Simulation summary

With DFT (PBEsol), we obtain for a neutral interstitial F atom (F_i) in double perovskite Ca2FeOsO6 (P2_1/c, monoclinic) (supercell size: 40 atoms) (remark: doubtful) a theoretical ε(lowest unoccupied) − ε(highest occupied) of 0.000 eV.
With DFT-LDA, we obtain for a two-dimensional (2D) nanosheet of aurous iodide (C2/m, monoclinic) (1 ML) a hole effective mass mh* harmonically averaged over directions of 0.694 m₀.
Calculations on LaPtPdIn(11-20) (R3m, rhombohedral) (9.2 Å thick layer) with r²SCAN+SOC yield an E_surf of 1.1 J m⁻².
Calculations on a neutral Si vacancy (site 8 of 9) in Sn4GeSi9 (Cm) (42-atom cell) with r2SCAN meta-GGA (remark: doubtful: a label or description may not fit the structure that was computed) yield an average outward movement of the atoms coordinating the defect site of -0.583 Å and a largest atomic shift in the host crystal of 2.136 Å.
With TM, we obtain for Mo2O2Br3Cl5 (P1, triclinic) (remark: doubtful: it includes the strain energy of another functional's geometry) an excess enthalpy over a mechanical mixture of I4 MoOBr4 and I4 MoOCl4 of 2.943 meV per atom.
Calculations on In3Ga2As2Sb3 (R3m, rhombohedral) with HISS yield a theoretical minimum vertical band gap of 0.244 eV.
With r²SCAN+rVV10, we obtain for a Hf-for-Ti substitution (HfTi) in TiFe3C (Pm-3m, cubic) (substitution level 1/8) a substitutional energy of -0.1 eV.
With r²SCAN+D3(BJ)+SOC, we obtain for PtSTe (Pm, monoclinic) a near-Fermi-level density of states (DOS, window half-width ≈ 0.4 eV) of 0.318 states/eV per atom.